First-principles data

a free-standing (100) film of 4 cation layers cut from tetragonal (P42/nmc) HfO2 (indexed on a 3.6 × 3.6 × 5.2 Å cell, bare) was studied in one-shot HSE06 on r²SCAN+rVV10 orbitals and geometries (remark: not checked against measurements; the film left that phase as it relaxed, and what it became depends on the search), where its excess energy per surface area (mean of both faces, relative to the crystal) equals 1.120 J/m² and its energy relative to the bulk monoclinic (P21/c) phase equals 797.9 meV per cation.
Within LAK + Boltzmann transport with a constant mean free path, Pt₂NiGe (space group Fmmm) (relaxed using the r2SCAN functional, a the shortest axis and c the longest) (remark: not checked against measurements) is found to have a transverse orbital magnetoresistance Δρ/ρ (averaged over three axes, with field times mean free path at 100 T nm) of 3.8 %, a transverse orbital magnetoresistance Δρ/ρ (averaged over three axes, with field times mean free path at 1000 T nm) of 94 %, a longitudinal orbital magnetoresistance Δρ/ρ (averaged over three axes, with field times mean free path at 100 T nm) of 1.6 % and a longitudinal orbital magnetoresistance Δρ/ρ (averaged over three axes, with field times mean free path at 1000 T nm) of 21 %.